PBEsol gives orthorhombic Lu2Sc6SbAs7 in Imm2, no. 44 (+1% axial strain in the [010] direction) an energy relative to the unstrained structure of 1.005 meV per atom and a uniaxial tensile stress (negative in compression) of 1.679 GPa.
SevenNet-0 (machine-learned potential) predicts that rhombohedral CuIn2Bi in R3m, no. 160 ((0001) in-plane biaxial strain of +1.2%) has an energy relative to the unstrained structure of 0.648 meV per atom and a mean biaxial stress (tension positive) of 0.351 GPa.